Computed values

compound	space group	functional	magnetization M [μ_B/atom]
ordered Sn0.5Ge0.5O2	#65	HSE06 hybrid DFT	0.00
In2Ni	#140	r2SCAN meta-GGA	0.00